- BiGd₃O₇ (Cmcm, no. 63), 300 K: r2SCAN lattice thermal conductivity along the a axis 2.0 W/(m K), κ_lat (b axis) 1.9 W/(m K), lattice part of the thermal conductivity along c 2.7 W/(m K)
- TiLa₄O₄Se₄ (C2/m, no. 12): HSE06 with spin–orbit coupling intrinsic electron or hole concentration at 900 K 5.8e+16 cm^-3
- NH4AgWS4 (I-4): r2SCAN+rVV10 mean atomic volume 16.6 Å³ per atom
- gamma-PbGe₄O₉: r2SCAN powder SHG coefficient 0.86 pm/V, maximum second-order NLO coefficient d for co-polarized fundamental and SH waves 1.20 pm/V, nonlinear optical Miller delta δ_M 0.044 pm/V
- orthorhombic MnErO₃: HSE06 electronic part of the relative permittivity (ε_el) 4.90, index of refraction (n) 2.21, double refraction 0.084, optical reflectivity at photon energies below E_g 0.143, electronic polarizability volume 7.50 Å³ per formula unit
- AlScCaSiO₆ (C2, no. 5): r2SCAN (remark: signs depend on the cell's orientation) piezoelectric strain constant d34 1.0 pC/N, piezoelectric strain constant d36 -1.1 pC/N
- stibnite Sb2S3 (Pnma): r2SCAN+rVV10 and r2SCAN electron Fröhlich coupling constant 1.45, e⁻ polaron binding energy 36 meV, polaron mass for electrons 0.70 m0, Fröhlich α (holes) 1.41, binding energy E_pol of a hole polaron 36 meV, polaron-renormalized hole effective mass 0.85 m0
- Ho₂O₂CN₂ (P-3m1, no. 164), negative charge carriers (e⁻): HSE06 thermoelectric power at 600 K and a carrier density of 1e+18 cm⁻³ -548 μV K⁻¹, thermoelectric power at 600 K and a carrier density of 1e+19 cm⁻³ -351 μV K⁻¹, thermoelectric power at 600 K and a carrier density of 1e+20 cm⁻³ -169 μV K⁻¹, thermoelectric power at 600 K and a carrier density of 1e+21 cm⁻³ -60 μV K⁻¹